We ran rev-vdW-DF2 on the reaction Ir(CH2CHCHCH2)(Cp)* → Ir(Cp)* + CH2CHCHCH2* on Ir(211) precovered with 7.7 NH per nm² (surface cell area 1.82 nm²) (remark: this method missed its lab check on clean surfaces' barriers; the barrier may be too high, as the path starts above the reactants' lowest state) and found that its Ea from the adsorbed reactant is 0.30 eV and its coverage-induced shift of the transition-state energy from its clean-surface value, both relative to the gas phase is 2.65 eV. When the reaction MoCp2Cl2* → MoCpCl2* + (Cp)* on Mo(110) precovered with 1.7 (Cp) per nm² (surface cell area 1.75 nm²) is calculated with RPBE//rev-vdW-DF2 (remark: an adsorbed state may be short-lived; the path may rise further; only an estimate, as no saddle converged), the Ea from the adsorbed reactant is 0.70 eV. We ran r2SCAN+rVV10//rev-vdW-DF2 on the reaction HCHO* → HCO* + H* on Ru(0001) precovered with 1.3 dmbd per nm² (1.59 nm² cell, dmbd: 2,3-dimethylbutadiene) (remark: the same calculation in rev-vdW-DF2 missed its lab check on clean surfaces' barriers) and found that its Ea from the adsorbed reactant is 0.14 eV. When the reaction MoCl4* → MoCl3* + Cl* on Si-terminated tetragonal MoSi2(112) precovered with 16.9 Si per nm² (1.24 nm² cell) is calculated with rev-vdW-DF2 (remark: this method missed its lab check on clean surfaces' barriers; the surface itself rearranges; the layer rearranges into a lower form than its reference; the layer has a lower arrangement that the search missed; counts from the reactant's rearranged layer; the barrier may be too low, as DFT didn't follow the whole path), the Ea from the adsorbed reactant is 0.27 eV. When the dissociation step RuH₂(PF₃)₄(a) → RuH₂(PF₃)₃(a) + PF₃(a) on the Al-terminated RuAl(100) slab with extra Al preadsorbed at an areal density of 14.9 nm⁻² (surface cell area 1.61 nm²) is calculated with rev-vdW-DF2 (remark: this method missed its lab check on clean surfaces' barriers; the layer is metastable), the Ea from the adsorbed reactant is 0.66 eV and the Ea,app (from the gas-phase reactant) is 0.03 eV. We ran RPBE//rev-vdW-DF2 on the reaction Rh(acac)(cod)* → Rh(cyclo[CCH2CH2CHCHCH2CH2CH])(acac)* + H* on Rh(211) precovered with 11.2 B per nm² (1.78 nm² cell, acac: acetylacetonate, cod: 1,5-cyclooctadiene) (remark: the surface itself rearranges; the reactant is unbound in this method, so this means little) and found that its Ea from the adsorbed reactant is 1.04 eV. We ran rev-vdW-DF2 on the reaction CH3CH(CH3)NC(CH2)NCH(CH3)CH3* → CH3CH(CH3)NC(CH)NCH(CH3)CH3* + H* on Co/Si-terminated CoSi2(110) (remark: this method missed its lab check) and found that its Ea from the adsorbed reactant is 0.69 eV.